a single Pt adatom at an A step (with a square microfacet) of Au(111) was studied in transition-state theory on r2SCAN+rVV10 (remark: this method missed its lab check on barriers), where its terrace site-to-site jump frequency per path at 25 °C equals 8.3e+08 s⁻¹, its terrace site-to-site jump frequency per path at 100 °C equals 3.8e+09 s⁻¹, its terrace site-to-site jump frequency per path at 250 °C equals 2.2e+10 s⁻¹ and its terrace site-to-site jump frequency per path at 400 °C equals 5.7e+10 s⁻¹.

a single Au adatom at an A step (with a square microfacet) of Ag(111) was studied in transition-state theory on RPBE with r2SCAN+rVV10's prefactor (remark: the same calculation in r2SCAN+rVV10 missed its lab check on barriers; only a scale, as the barrier is under 3 kT), where its terrace site-to-site jump frequency per path at 25 °C equals 5.7e+10 s⁻¹, its terrace site-to-site jump frequency per path at 100 °C equals 1e+11 s⁻¹, its terrace site-to-site jump frequency per path at 250 °C equals 2.1e+11 s⁻¹ and its terrace site-to-site jump frequency per path at 400 °C equals 3e+11 s⁻¹.